Crystal	Space group	Case	Theory	Remark	Result
wurtzite gallium nitride	-	pair made of a vacancy on the Ga sublattice and interstitial F, net spin 2 μB at charge 0 and 1 μB at charge -1	DD-r2SCAN + one-dimensional multiphonon theory with HSE06 coupling	the same atoms are lower as another defect; the spin is unsure; the carrier changes its orbital on the way; from an extrapolated curve; such values missed their lab check badly, and real capture can be far faster	direct multiphonon electron capture cross-section at 300 K, charge state 0 1.7e-21 cm²
alpha-alumina	R-3c, #167	N atom occupying an O lattice site, net spin 0 μB at charge +1 and 1 μB at charge 0	r2SCAN + one-dimensional multiphonon theory with HSE06 coupling	the spin is unsure; a lower electronic state was found; one vibration describes it poorly; such values missed their lab check badly, and real capture can be far faster	hole capture cross-section σp at 300 K via direct multiphonon emission, defect charge q = 0 before capture 1.5e-19 cm²
4H-silicon carbide	-	pair made of a Mg atom occupying a Si lattice site and a vacancy on the Si sublattice, on the quasi-cubic site of Si and the quasi-cubic site of Si, net spin 1 μB at charge -1 and 2 μB at charge -2, in a metastable form at charge -2	HISS + one-dimensional multiphonon theory with HSE06 coupling	the same atoms are lower as another defect; may be a broken-symmetry spin state; the spin is unsure; the pair isn't bound at some charges; from an extrapolated curve; other routes probably dominate; such values missed their lab check badly, and real capture can be far faster	hole capture cross-section σp at 300 K via direct multiphonon emission, defect charge q = -2 before capture 5.9e-19 cm²
rutile TiO2	P42/mnm	Tc on Ti's site, net spin 0 μB at charge +3 and 1 μB at charge +2	DD-r2SCAN + one-dimensional multiphonon theory with HSE06 coupling	depends on the cell's size; the host also self-traps holes; other routes probably dominate; such values missed their lab check badly, and real capture can be far faster	hole capture cross-section σp at 300 K via direct multiphonon emission, defect charge q = +2 before capture 6.5e-20 cm²